Sn3Si11 (space group No. 119), neutral vacant silicon site (VSi) (site 6 of 6), in the tin-rich limit, using a cell of 28 atoms; DFT-PBEsol; formation energy: 3.17 eV
In7GaTe2Se6 (space group No. 156), neutral vacant indium site (VIn) (site 6 of 7), 48-atom supercell, elemental reference states; r2SCAN+D3(BJ); formation energy: 2.82 eV